[DFT (LDA)] triclinic RbCdIrI2Br2Cl2 (P1, No. 1) (remark: doubtful: it includes the strain energy of another functional's geometry): excess enthalpy over a mechanical mixture of C2 RbCdIrBr4Cl2 and C2 RbCdIrI4Cl2 = -5.205 meV/atom